orthorhombic intermetallic PtAgCuAl [Pmmm] by DFT-LDA → lowest optical phonon at the zone centre (negative if imaginary) 95.12 cm⁻¹
tetragonal ordered Sr0.8Ca0.2O [I4/m] by MACE-MPA-0 (machine-learned potential) → lowest optical phonon at the zone centre (negative if imaginary) 104.0 cm⁻¹
trigonal MgCu5S5Se [P3m1] by SevenNet-l3i5 (machine-learned potential) → lowest optical phonon at the zone centre (negative if imaginary) 28.36 cm⁻¹
rhombohedral MgIn2SiSe6 [R-3] by SevenNet-l3i5 (machine-learned potential) → lowest optical phonon at the zone centre (negative if imaginary) 62.81 cm⁻¹
orthorhombic ZrNbNi2Ge2 (zirconium niobium nickel germanide) [Pmn21] by SevenNet-0 (machine-learned potential) → lowest optical phonon at the zone centre (negative if imaginary) 75.22 cm⁻¹
monoclinic CsRbI2O6 [Pm] by MACE-MPA-0+D3(BJ) (machine-learned potential) → lowest optical phonon at the zone centre (negative if imaginary) 36.07 cm⁻¹
cubic intermetallic VPtPdCu [F-43m] by GGA-PBEsol → lowest optical phonon at the zone centre (negative if imaginary) 110.7 cm⁻¹
tetragonal FeZn2InN (iron zinc indium nitride) [P4/mmm] by HSE06 hybrid DFT (remark: not the ground state; doubtful) → lowest optical phonon at the zone centre (negative if imaginary) 28.90 cm⁻¹
tetragonal Ti5ZnSi2 (titanium zinc silicide) [I4/mmm] by PET-OMAD-S (machine-learned potential) → lowest optical phonon at the zone centre (negative if imaginary) 139.1 cm⁻¹
Sc2PdNi3Al2 [P3m1] by PET-OMat-S (machine-learned potential) → lowest optical phonon at the zone centre (negative if imaginary) 98.23 cm⁻¹
rhombohedral intermetallic Ti2Co3Ag2 [R3m] by EAM (force field) → lowest optical phonon at the zone centre (negative if imaginary) 47.76 cm⁻¹
hexagonal Sc3AuGa3Ge2 (scandium gold gallium germanide) [P-62m] by GGA-PBEsol → lowest optical phonon at the zone centre (negative if imaginary) 42.40 cm⁻¹
hexagonal intermetallic Y3FeMg5 [P-62m] by GGA-PBEsol (remark: not the ground state) → lowest optical phonon at the zone centre (negative if imaginary) 60.67 cm⁻¹
NiO2F [C2221] by PET-OMat-S (machine-learned potential) → lowest optical phonon at the zone centre (negative if imaginary) 105.6 cm⁻¹
tetragonal intermetallic FeCu2Ga3 [P4/mmm] by HSE06 hybrid DFT → lowest optical phonon at the zone centre (negative if imaginary) 83.18 cm⁻¹
tetragonal SrCaIn2Al2Te8 [P422] by GGA-PBEsol → lowest optical phonon at the zone centre (negative if imaginary) 45.27 cm⁻¹
Cs2AgAuTe2 [P-6m2] by vdW-DF3-opt1 → lowest optical phonon at the zone centre (negative if imaginary) 33.29 cm⁻¹
trigonal Li2Nb2Se3S [P3m1] by PET-OMAD-S (machine-learned potential) → lowest optical phonon at the zone centre (negative if imaginary) 45.69 cm⁻¹
monoclinic Ag2ZnSiSSe3 [Cm] by GAM → lowest optical phonon at the zone centre (negative if imaginary) 42.17 cm⁻¹
tetragonal intermetallic AlW7 [P4/mmm] by EAM (force field) → lowest optical phonon at the zone centre (negative if imaginary) 118.5 cm⁻¹
In6NP4As [P3m1] by GFN1-xTB (tight binding) → lowest optical phonon at the zone centre (negative if imaginary) 16.15 cm⁻¹
monoclinic Sc2GeS4 [C2/m] by MACE-MPA-0 (machine-learned potential) → lowest optical phonon at the zone centre (negative if imaginary) 38.74 cm⁻¹
tetragonal intermetallic FeCo2Pd [P4/mmm] by MACE-MPA-0 (machine-learned potential) → lowest optical phonon at the zone centre (negative if imaginary) 113.5 cm⁻¹
rhombohedral Mg2SrUO6 (magnesium strontium uranium oxide) [R-3] by GGA-PBEsol → lowest optical phonon at the zone centre (negative if imaginary) 100.8 cm⁻¹, mean electronic relative permittivity 3.997, long-wavelength refractive index (mean over directions) 1.999, birefringence (extraordinary less ordinary index) 0.146